Computed values

- In12Cd12Na5 (#217): r2SCAN, from the optical spectrum plasma energy of the free electrons 3.25 eV
- Na3IrB (P4/nmm): r2SCAN, from the optical spectrum plasma energy of the free electrons 4.28 eV
- Ga2MgLi (#136): r2SCAN, from the optical spectrum plasma energy of the free electrons 5.75 eV
- Rh8La3Ca (#160): r2SCAN, from the optical spectrum plasma energy of the free electrons 3.73 eV
- Ti3N2 (#62): r2SCAN, from the optical spectrum plasma energy of the free electrons 2.87 eV
- MgCuSn (F-43m): r2SCAN, from the optical spectrum plasma energy of the free electrons 7.11 eV
- In2GaO4 (Fd-3m): r2SCAN, from the optical spectrum plasma energy of the free electrons 3.59 eV
- La3Al2O7 (I4/mmm): r2SCAN+rVV10, from the optical spectrum plasma energy of the free electrons 1.91 eV